bare rutile SnO2(110), band of the skeletal bend at Sn bonded to six O (mixed with the Hf-O stretch of O bonded to Hf and three Sn; skeletal bend at Hf bonded to three Cl and three O; one mode per cell) at the reacting site after the step HfCl4 → HfCl3* + Cl*, 1.3 nm² cell by PBEsol (remark: not checked against measurements; the product may have lower forms; less sure, as it couples to atoms that were held) → IR intensity per cell from the dynamic dipole normal to the surface 4.9 km/mol
first intermediate in the aqueous cleavage of the Hf-N bond of HfF3-NHHf(OH)3 (a cluster model of the oxidised surface of a nitride of Hf) by H2O2 (keeping its O-O bond), 3 further explicit waters, etchant at 1 mol/L, a path on which the metal first binds the new group; at this point: with the bond whole and a new group other than water on the metal by B3LYP-D4/C-PCM → interatomic distance r(Hf-N) for the bond to the departing group 2.289 Å
m-phase HfO₂(001) contacted on both sides by Ti₃AlC(001), C atom (bonded to 5 Ti at 2.00 to 2.11 Å; 2.0 Å from the defect's centre; 2.2 Å into the electrode from the electrode's other outer plane) at a Ti vacancy (4.1 Å into the electrode from the electrode's outer plane) in a stack by PBEsol ΔSCF on r²SCAN geometries (remark: atoms' shifts narrowly missed their lab check; one small model of the interface; the stack's own moments are left out) → Fermi-level-referenced C 1s binding energy (calibrated with one measured line) 281.96 eV, ΔEB(C 1s) relative to the electrode-interior average without the defect -0.38 eV, C 1s binding energy shift due to initial-state effects, relative to the line averaged over the electrode interior before the defect is introduced -0.27 eV, contribution of final-state effects to the carbon 1s XPS shift from the mean peak position inside the electrode of the defect-free system -0.11 eV
4H-SiC in P6₃mc, #186, complex formed by titanium substituting for silicon and scandium substituting for silicon, 4H polytype, charge 0, spin 1/2, on the quasi-cubic site of Si and the quasi-cubic site of Si, about C1 symmetry, nucleus: C with 4 Si at 1.90 to 1.93 Å, 3.19 Å from the atom with the most spin by HSE06 → A_iso(¹³C) 5.24 MHz, axial component b of the carbon-13 hyperfine tensor (A∥ = a + 2b) 3.25 MHz, net spin within the atom's Voronoi cell 0.028 electrons, s-orbital spin population in the atom's PAW sphere 0.001 electrons, local p-channel spin population (PAW-sphere projection) 0.017 electrons
ordered In₀.₅Al₀.₅P in P4̄m2, #115, calcium substituting for indium by DD-RSH-CAM (remark: this charge state isn't settled) → nearest-neighbor Ca-P distance (charge state 0) 2.70 Å, displacement of Ca from the lattice site in charge state 0 0.20 Å, nearest-neighbor Ca-P distance (charge state -1) 2.68 Å, displacement of Ca from the lattice site in charge state -1 0.01 Å
MoCl₅ adsorbed at the bare (010) face of β-Ga₂O₃, not dissociated, surface concentration 0.73E14 cm-2 by r²SCAN+rVV10 (remark: partly dissociated, with a bond stretched by over 18%; the gap nearly closes, so it's sensitive to the cell and method; the surface is metastable, as it has a lower form; at best metastable, as a reacted form is lower in r2SCAN+rVV10; a bond of the surface opens) → E_def,surf 2.56 eV, adsorbate preparation energy 2.36 eV, interaction energy between the deformed adsorbate and the deformed surface -8.78 eV, nonlocal dispersion component of E_ads -0.62 eV, change in zero-point vibrational energy on adsorption 0.04 eV, highest harmonic wavenumber of the adsorbate 739 cm-1
gaseous carbonyl fluoride (COF2), O atom (bonded to C), free molecule by CCSD(T) with a fixed core hole on r²SCAN+rVV10 geometries → O 1s core-level shift with respect to O bound to 2 H atoms in gaseous H₂O 0.81 eV
gaseous ZnMe(nBu), name: butyl(methyl)zinc by G0W0@ωB97X-D3(BJ)//ωB97X-D3(BJ) (remark: not checked against measurements) → ionization energy of occupied level 8, counted from the highest, degenerate levels grouped 14.3 eV, ionization energy of occupied level 9, counted from the highest, degenerate levels grouped 14.6 eV, ionization energy of occupied level 10, counted from the highest, degenerate levels grouped 15.9 eV, ionization energy of occupied level 11, counted from the highest, degenerate levels grouped 16.4 eV, ionization energy of occupied level 12, counted from the highest, degenerate levels grouped 16.6 eV, ionization energy of occupied level 13, counted from the highest, degenerate levels grouped 19.0 eV
Al diffusion along the (10-13)[1-210] symmetric tilt grain boundary in hcp Ru by PBEsol (remark: the same calculation in r2SCAN missed its lab check) → Ea along [12̄10], with any defect formation energy included 3.24 eV, Ea along [303̄2̄], with any defect formation energy included 4.98 eV, activation energy difference relative to bulk diffusion, along the easiest direction -1.80 eV, segregation-corrected activation energy difference, Qgb + E_seg − Q_bulk (easiest direction) -2.36 eV
α-Al₂O₃ in R3̄c, #167, complex formed by yttrium substituting for aluminum and germanium substituting for aluminum, charge +1, atom: O with 2 Al at 1.86 to 1.91 Å, 1 Ge at 1.94 Å and 1 Y at 2.35 Å, 1.9 Å from the defect by r²SCAN → QTAIM atomic charge of O in the ground state -1.52 e, Bader charge difference Δq of O (defective minus pristine crystal) 0.16 e
gas-phase dissociation CoCp(SMe2) → Co(SMe2) + Cp by r²SCAN-D4//ωB97X-D3(BJ) (remark: not checked against measurements; a ground state's spin is unsure) → bond strength (BDE, 0 K) 3.86 eV
amorphous In-Ga-Zn oxide (In:Ga:Zn = 2:1:1), Zn atom (bonded to 4 O at 1.91 to 2.04 Å), defect-free, quenched sample 8 by HSE06 on r²SCAN geometries (remark: such values missed their lab check; a learned potential made the glass) → ⁶⁷Zn C_Q 14.2 MHz
elementary step MoO₂I₂* → MoO₂I* + I* on C-covered Mo(110) with 8.9 preadsorbed C atoms per nm², A = 1.12 nm² by harmonic transition-state theory on rev-vdW-DF2 (remark: this method missed its lab check on clean surfaces' barriers; the surface itself rearranges; the layer rearranges into a higher form than its reference, and a lower one may exist; the layer has a lower arrangement that the search missed; may include a further rebuilding of the surface) → log10 kb (s⁻¹ per site, unit coverages) at 300 °C 7.8
a single Ti adatom on bare TiN(111), ending in Ti by RPBE (remark: the same calculation in r2SCAN+rVV10 missed its lab check on barriers; the program warned about an electronic state; the slab's magnetism may be an artefact) → minimum activation energy for surface diffusion by hopping 0.100 eV
the gas-phase dissociative electron attachment e⁻ + ZnCl(OAc) → Zn(OAc) + Cl⁻ by CCSD(T)//ωB97X-D3(BJ) (remark: not checked against measurements) → minimum energy thermochemically required for the reaction at 0 K 0.99 eV
interstitial N at the coincidence interface of B20 CoSi(001) with two sheets of graphene, most stable interstitial site, one solute atom per 0.77 nm², matched at 4:15 surface cells, rotated by 15°, graphene strained by 0.8% and -3% by r²SCAN+rVV10 (remark: not checked against measurements; an idealized interface, with no sites tried inside the graphene; r2SCAN probably overstates its magnetism; may not be fully relaxed; the host has moments that may be an artifact; the interface was relaxed in a higher electronic state) → segregation energy relative to an interstitial site in bulk CoSi (negative = favourable) -3.04 eV
β-Si₃N₄(0001) bearing 6.0 OH and 6.0 NH per nm², following the adsorption of 0.7 HF per nm², cell area 1.50 nm² by HSE06//r²SCAN+rVV10 (remark: the starting surface has a lower form) → surface-modification-induced change in vacuum level relative to the electrostatic potential at the slab center -0.66 eV
gaseous InMe2(AsH3), name: (arsine)dimethylindium by binary-encounter-Bethe (BEB) theory on G0W0 levels//ωB97X-D3(BJ) (remark: not checked against measurements) → kiz (Maxwellian, Te = 2 eV) 1.4e-15 m³/s, kiz (Maxwellian, Te = 3 eV) 7.3e-15 m³/s, kiz (Maxwellian, Te = 5 eV) 3.4e-14 m³/s, kiz (Maxwellian, Te = 10 eV) 1.4e-13 m³/s
MgO in Fm-3m, F on O's site next to Ti on Mg's site, in its lowest form at each charge by HSE06 (remark: the pair may not be bound; the supercell may bias an open shell's anisotropy; not checked against measurements) → lowest (most negative or least positive) strain derivative of the formation energy among defect orientations, (001) biaxial tension, charge state +2, Fermi level at the valence band maximum -104 meV/%, (dE_f/dε_∥)_max over orientations, (001) biaxial strain, tension positive, q = +2, EF = E_VBM -74 meV/%, strain derivative of the defect formation energy for uniaxial stress along [110] (tensile strain positive), charge state +2, EF at the VBM, minimum over defect orientations -50 meV/%, upper limit over orientations of the formation energy vs. tensile strain slope, uniaxial stress along [110], charge +2, Fermi energy at the valence band edge -35 meV/%
CH₃CH(ads) → CH₃C(ads) + H(ads) on C54-TiSi₂(131) (Si/Ti termination, a < b < c) by rev-vdW-DF2 (remark: not checked against measurements) → energy of reaction with all species adsorbed separately 0.31 eV
Sr-doped tetragonal (P42/nmc) ZrO₂ with Sr on 6.25% of cation sites and compensating vacancies on 3.12% of O sites, +2% biaxial strain relative to the polar phase's (111) plane, lowest-energy orientation for this phase, one Zr₃₀Sr₂O₆₂ SQS cell by PBEsol (remark: the same calculation in r2SCAN+rVV10 missed its lab check; the tetragonal cell has distorted in this method) → ΔE relative to the m-phase film -22.5 meV per formula unit
bixbyite Sc₂O₃, interstitial titanium by r²SCAN (remark: the spin is unsure; a lower state may be missing) → no. of unpaired electrons for defect charge +4 0.0, no. of unpaired electrons for defect charge +3 1, no. of unpaired electrons for defect charge +2 2, no. of unpaired electrons for defect charge 0 0.0, no. of unpaired electrons for defect charge -1 1, no. of unpaired electrons for defect charge -2 0.0
free-standing (011) slab of polar orthorhombic (Pca21) HfO₂ with 8 cation layers, c-axis polarization, 1 HCl added to each side of the slab, in-plane cell area 37 Å² by one-shot HSE06 on r²SCAN+rVV10 orbitals and geometries (remark: not checked against measurements; includes the effect of the field from its faces' net charge; the bare film is only metastable; it may have no barrier to the lower form; only metastable) → reaction energy per HCl taken up by the bare film (negative if exothermic) -2.282 eV
reaction of Ta(NH₂)I₄ with NH₃ to form Ta(NH₂)₂I₃ and HI in the gas phase by PW6B95-D3(BJ)//ωB97X-D3(BJ) (remark: the same calculation in ωB97M-V missed its lab check on transition metals' reaction enthalpies) → H(products) − H(reactants) at 298 K 37.8 kJ/mol